Computed values

HSE06 ΔSCF run on Al2O3/GaN(0001), O atom (bonded to 2 Al at 1.80 to 1.87 Å and 1 Ga at 1.84 Å; 2.9 Å from the defect's centre; 0.7 Å into the amorphous Al2O3 from the interface at the Ga face (0001) of GaN) at an O vacancy with added 2 H (charge 0; 0.7 Å into the amorphous Al2O3 from the interface at the Ga face (0001) of GaN) in a stack (remark: atoms' shifts narrowly missed their lab check; one small model of the interface; the glass has partly ordered) finished: O 1s core-level shift relative to the same atom in the defect-free structure = 0.06 eV
ωB97M-V//ωB97X-D3(BJ) run on gas-phase CH3OH activation by CoCl2 through oxidative addition to yield CoH(CH3O)Cl2 finished: Eckart tunneling factor at the highest transition state (100 °C, doublet path) = 1.8, Eckart tunneling factor at the highest transition state (200 °C, doublet path) = 1.4, Eckart tunneling factor at the highest transition state (300 °C, doublet path) = 1.3, Eckart tunneling factor at the highest transition state (400 °C, doublet path) = 1.2
r2SCAN-D4/SMD//B3LYP-D4 run on the aqueous cleavage of the Si-N bond of Si(NHSiH3)F2-NHSiH3 (a cluster model of silicon nitride) by H2F3⁻, 3 further explicit waters, etchant at 1 mol/L, associative path (remark: this method missed its lab check; no saddle was found, so a constrained structure stands in for it) finished: Gibbs energy change from the separated reactants to the fifth transition state (Si–N bond rupture) at 25 °C = -36.5 kJ mol⁻¹
LAK on r2SCAN geometries run on amorphous Ga-Zn oxide (Ga:Zn = 5:1), Ga atom (with a share of the trapped electrons; neighbours O at 1.87, 1.89 and 1.91 Å; nearest metal Ga at 2.42 Å; 1.61 Å from the defect) at an O vacancy holding one H (charge -1; as H on metal; the missing O was bonded to 2 Ga and 1 Zn; nearest metals Ga at 1.6 Å, Ga at 1.6 Å, Zn at 2.3 Å, Ga at 2.9 Å and Ga at 3.1 Å) (remark: such values missed their lab check; a learned potential made the glass; metals trap two of the electrons) finished: NQCC C_Q for Ga-71 = -24.3 MHz, asymmetry ηQ of the quadrupole coupling tensor = 0.46
ωB97M-V//ωB97X-D3(BJ) run on gas-phase dissociation Co(NH2)(iPr-amd)⁻ → Co(iPr-amd)⁻ + NH2, iPr-amd: N,N'-diisopropylacetamidinato (remark: not checked against measurements; a ground state's spin is unsure) finished: D(0 K) = 3.69 eV
DFT-PBEsol run on polar orthorhombic (Pca21) Hf0.5Zr0.5O2 with Y on 3.12% of the cation sites and H on 1.56% of the anion sites, stress-free, one quasi-random Zr16Hf15YO63H cell, uniform polarization reversal through the tetragonal structure (remark: the same calculation in r2SCAN+rVV10 missed its lab check; real films switch at far lower fields) finished: Ec,int from the path's maximum slope, forward direction = 12.2 MV/cm, ideal coercive field from the steepest point of the switching energy profile, backward = 12.3 MV/cm
DFT (r2SCAN) run on an N vacancy near the interface of Si3N4 on the polar faces of GaN, 1.8 Å into the amorphous Si3N4 from interface 2, the N face, (000-1), of GaN against Si3N4, at a site bonded to 3 Si (remark: one site in one model; the glass itself may hold the carrier; the same calculation in HSE06 missed its lab check) finished: Et − Ev (+3/+2), GaN = 0.42 eV
LC-ωPBE-D3(BJ)/SMD//B3LYP-D4 run on aqueous etching reaction in which HF acts with HCl to split the Si–N bond of Si(NHSiH3)2(NH2)-NH2 (a model cluster for Si3N4), reactants plus 3 explicit H2O, preformed etchant complex conc. 1 M, associative mechanism (remark: this method missed its lab check) finished: ΔGRC relative to isolated reactants (T = 25 °C) = -33.6 kJ mol⁻¹, ΔG of TS1 for Si-F bond formation at 25 °C with respect to the separate reactants = -17.5 kJ mol⁻¹, Gibbs free energy of the intermediate (adduct) relative to the separated reactants at 25 °C = -113.6 kJ mol⁻¹, G(TS2) − G(separated reactants) for the Si–N bond-breaking step at 25 °C = -54.7 kJ mol⁻¹, ΔG of the product complex vs. separated reactants (25 °C) = -148.7 kJ mol⁻¹
DFT-PBEsol run on Sr:Hf0.5Zr0.5O2 in the antipolar Pbca phase, 6.25 cation% Sr, with compensating V_O on 3.12% of O sites, film constrained in plane to the (001) net of the polar phase, biaxially strained by -2%, own lowest-energy orientation, alloy modeled by one Hf15Zr15Sr2O62 SQS (remark: not checked against measurements) finished: shortest pseudocubic lattice parameter = 4.939 angstrom, intermediate pseudocubic lattice constant = 5.160 angstrom, max(apc, bpc, cpc) = 5.273 angstrom
hybrid DFT (HSE06) run on wurtzite aluminium nitride in P6_3mc, point defect Co(Al), charge 0, spin 2, about Cs symmetry, nucleus: N with 3 Al at 1.88 Å and 1 Co at 1.96 Å, 1.96 Å from the atom with the most spin finished: ¹⁴N principal hyperfine coupling constant (smallest in magnitude) = 3.87 MHz, intermediate-magnitude principal value of the ¹⁴N hyperfine tensor = 4.92 MHz, ¹⁴N HFC tensor principal value of greatest magnitude = 9.09 MHz, core-polarization correction to the ¹⁴N Fermi-contact hyperfine coupling = -2.25 MHz
PBEsol on r2SCAN geometries run on NiAl in Pm-3m, Si migration by the vacancy mechanism, starting from Si on Ni's site and a vacancy of Ni, whose lowest pair has Si moved to Al's site (remark: the same calculation in r2SCAN missed its lab check; an upper bound) finished: Ea for diffusion at constant cv = 1.90 eV
CCSD(T)//ωB97X-D3(BJ) run on the gas-phase dissociative ionization e⁻ + SnH2(NMe2) → SnH2 + NMe2⁺ (rearranged) + 2 e⁻ (remark: not checked against measurements) finished: thermochemical threshold at 0 K = 7.35 eV
hybrid DFT (HSE06) run on oxygen vacancy (V_O) in amorphous indium tin oxide with In:Sn = 1:1, average over sites (remark: a learned potential made the glass; not checked against measurements) finished: Em,min for one vacancy hop, q = +2 = 0.64 eV
PBE0-D3(BJ)/SMD//B3LYP-D4 with 12 explicit outer waters run on reaction [ScF2(H2O)4]⁺(aq) ⇌ [ScF2(OH)(H2O)3](aq) + H⁺(aq) (remark: the same calculation in ωB97M-V/SMD missed its lab check; the method's mean absolute error on like measurements is 2.2 log units) finished: −log Ka at 25 °C = 10.1
DFT (r2SCAN) run on In-Ga-Zn oxide (amorphous, 2:3:1 metal atomic ratio), In atom (bonded to 5 O; 3.10 Å from the defect) at an O vacancy holding one H (charge -1; as H on metal; the missing O was bonded to 1 In, 1 Ga and 1 Zn; nearest metals In at 1.8 Å, Zn at 2.1 Å, Ga at 2.3 Å, In at 3.2 Å and In at 3.3 Å) (remark: such values missed their lab check, which had only other elements; a learned potential made the glass; it may ionize in a larger cell; metals trap two of the electrons, and in HSE06 such forms are almost never as stable as charge +1; includes a lasting rearrangement of the glass; the sign means little, as η is near 1) finished: nuclear quadrupole interaction constant C_Q(¹¹⁵In) = -161 MHz, asymmetry ηQ of the quadrupole coupling tensor = 0.94
hybrid DFT (HSE06) run on c-diindium trioxide, Mo(In)-F(i) associate, charge 0, spin 1, on the In site with 6 O at a mean 2.19 Å, about C1 symmetry, nucleus: In with 6 O at 2.13 to 2.22 Å, 3.35 Å from the atom with the most spin (remark: the sign means little, as η is near 1) finished: quadrupolar coupling constant CQ of ¹¹⁵In = 127 MHz, asymmetry of the EFG tensor = 0.94
HSE06 ΔSCF on r2SCAN+rVV10 geometries run on hydroxylated m-HfO2(-111) with 2.3 terminal OH, 2.3 bridging OH and 2.3 H2O per nm², surface O atom (bonded to 2 H and Hf; donating an H bond to O; 0.3 Å below the adsorbate-free surface's top heavy atom) beside reacted HBr (split into Br (on Hf) and H (on O)), adsorption density 0.76 nm⁻² (remark: its lab check passed, but had no case like this; other products may be lower) finished: EB(O 1s) (adsorbate-free surface E_vac = 0, calibrated to one experimental line) = 538.44 eV, ΔEB(O 1s) relative to the substrate line = 3.71 eV
rev-vdW-DF2//r2SCAN+rVV10 run on Ge(110) surface with all other surface sites capped by H, reaction GeH3SiH3(g) → GeH2SiH3* + H* (dissociative adsorption) at two bonded surface atoms (bare Ge and bare Ge), 1.36 nm² surface cell (remark: not checked against measurements) finished: adsorption energy prior to reaction, negative for binding = -0.38 eV, energy of reaction, from isolated reactants to product = -1.43 eV
optB88-vdW//rev-vdW-DF2 run on dissociation of adsorbed CH3CH2CH2 into adsorbed CH3CHCH2 and H on the Co/Si-terminated CoSi2(110) surface (remark: not checked against measurements) finished: ΔE of reaction with adsorbates at infinite separation = -0.08 eV
ωB97M-V//ωB97X-D3(BJ) run on gas-phase ion-pair formation e⁻ + SeH(NHtBu) → Se(NHtBu)⁺ + H⁻ + e⁻ (remark: not checked against measurements) finished: thermochemical threshold at 0 K = 9.72 eV
rev-vdW-DF2 with spin-orbit coupling run on GaSe 4-layer slab, AbbA/BccB/CaaC/BccB stacking, anion positions in capital letters, lowest atomic plane first (remark: not checked against measurements) finished: electrostatic potential offset of layer 2 relative to layer 1 (averaged over each layer's atoms, layers labelled from the bottom) = -12.4 mV, electrostatic potential offset of layer 3 relative to layer 2 (averaged over each layer's atoms, layers labelled from the bottom) = -25.0 mV, electrostatic potential offset of layer 4 relative to layer 3 (averaged over each layer's atoms, layers labelled from the bottom) = 13.6 mV
r2SCAN molecular dynamics run on F-modified Mo(110) (1.2 F nm⁻² added to the bare surface), recoil ejection of F from the surface, T = 0 K, cell area A = 0.84 nm², E_recoil = 5.442 eV, outward and ⊥ surface, outermost F bound to 3 substrate Mo atoms, single trajectory (remark: the fragment may still share charge with the slab where its flight was stopped) finished: potential energy gain after 7.44 fs = 0.82 eV, potential energy gain after 15.84 fs = 2.07 eV, potential energy gain after 24.03 fs = 2.95 eV, potential energy gain after 35.73 fs = 3.70 eV, potential energy gain after 49.63 fs = 4.08 eV, potential energy gain after 62.33 fs = 4.24 eV
r2SCAN+rVV10 run on NH2/OH/NH-terminated a-Si2N2O (1.7, 3.4 and 3.4 groups/nm², respectively), etch step (*NH)2(*O)Si(OH) + H2O(g) → (*NH)(*O)Si(OH)2 + *NH2 (H2O breaking the Si-N back bond, with a neighbouring group of the surface as the proton's relay), Si site, starting coordination 2 O (1.62, 1.66 Å) + 2 N (1.70, 1.73 Å), rupture of the 1.73 Å bond, lateral cell area 1.18 nm² (remark: one patch of a glass that a learned potential made; one site of one small amorphous model; the surface is metastable, as it has a lower form) finished: vacuum-referenced highest occupied eigenvalue of the slab prior to the step = -5.58 eV, E_LUMO − E_vac of the slab before reaction = -1.14 eV
optB88-vdW//rev-vdW-DF2 run on the reaction Hf(N(CH3)2)(NH2)* → Hf(NH2)* + N(CH3)2* on Hf/N-terminated HfN(100) (remark: this method puts whole depositions too far uphill) finished: ΔE of reaction with adsorbates at infinite separation = 1.26 eV